DFT results

Mg2NiWO6 in P21/c; r2SCAN+U; formation energy per atom -2.34 eV atom⁻¹
Na2MnI5 in Cm; r2SCAN+U+rVV10; formation energy per atom -0.93 eV atom⁻¹
Ti4CuInC2 in P-6m2; r²SCAN; formation energy per atom -0.61 eV atom⁻¹
Y4ZnPSe2 in P2/m; r²SCAN; formation energy per atom -1.57 eV atom⁻¹
Sc4AuAlC2 in P-6m2; r²SCAN; formation energy per atom -0.61 eV atom⁻¹
C8H7BrO3 in C2/c; r2SCAN+rVV10; formation energy per atom -0.33 eV atom⁻¹
Y5AuSb2 in Pnma; r2SCAN+rVV10; formation energy per atom -0.99 eV atom⁻¹
SrLa8Ir4 in C2/m; r²SCAN; formation energy per atom -0.63 eV atom⁻¹
NiRh3Ga4 in Fmmm; r²SCAN; formation energy per atom -0.60 eV atom⁻¹
Hf4IrSi in P4/mcc; r²SCAN; formation energy per atom -0.71 eV atom⁻¹
Li10N3Cl in P-6m2; r²SCAN; formation energy per atom -0.67 eV atom⁻¹
ordered ScIn0.2Ga0.8 in P4/mmm; r²SCAN; formation energy per atom -0.60 eV atom⁻¹
VFe2Ir in P4/mmm; r²SCAN; formation energy per atom -0.23 eV atom⁻¹
RbFe2AuCl8 in P-1; r2SCAN+U+rVV10; formation energy per atom -1.09 eV atom⁻¹
Cs2Rb2P2O7 in C2/m; r²SCAN; formation energy per atom -2.39 eV atom⁻¹
HfCuGe in Pnma; r²SCAN; formation energy per atom -0.53 eV atom⁻¹